First-principles data

crystal	symmetry	case	functional	remark	result
anatase TiO2	I41/amd	interstitial N	r²SCAN with HSE06 band edges	a lower state may be missing; an unsure finite-size correction; the host's gap is unsure	transition level above valence band (+5/+3) 1.29 eV; transition level below conduction band (+5/+3) 2.34 eV
cubic calcium fluoride	-	In(Ca)	DD-RSH-CAM	a lower state may be missing; an unsure finite-size correction; a charge may not be stable; the host's gap may be too wide; this method missed its lab check	transition level above valence band (-4/-5) 12.51 eV; transition level below conduction band (-4/-5) 0.83 eV